rev-vdW-DF2 gives a free-standing 2D crystal of α-SeSn (Pnma) (4 layers) (remark: doubtful) a cleaving energy of 0.47 J m-2.

PBE predicts that a neutral magnesium antisite on the lithium site (Mg(Li)) in LiMgO4V (Cmcm) (28-atom cell, from the pure elements) has an energy of formation of 0.50 eV.

PET-OMAD-S (machine-learned potential) gives a neutral silicon vacancy (VSi) (site 3 of 5) in C6PbSi5 (Pm) (24-atom cell, from the pure elements) (remark: doubtful: the cell, or its vacuum, may be too small for this result) an energy of formation of 5.98 eV.

PBEsol predicts that a neutral zinc vacancy (VZn) (site 1 of 6) in ordered ZnS0.5Se0.5 (P3m1) (36-atom cell, from the pure elements) has an energy of formation of 3.02 eV.

In the lab, O2Ti (phase not stated) shows an electron affinity of 4.1 eV (from conduction band minimum versus vacuum). PBE gives the (010) surface of brookite (O2Ti) (9.3 Å film) an electron affinity of 5.29 eV.

r2SCAN+D3(BJ) gives W3MoS4Te4 (Pm) a lattice parameter along the a axis of 5.907 Å, a b-axis length of 3.338 Å and a unit-cell edge length c of 13.55 Å.

PET-MAD-S 1.6+D3(BJ) (machine-learned potential) predicts that the (100) Cd2S3Zn surface (I-4m2) (8.1 Å film) has a surface energy γ of 0.60 J m-2.

Experimentally, Si2Ti (Fddd) has a work function of 3.95 eV. PBE predicts that the (010) C54 Si2Ti surface (Fddd) (8.1 Å film) has a work function φ of 4.66 eV.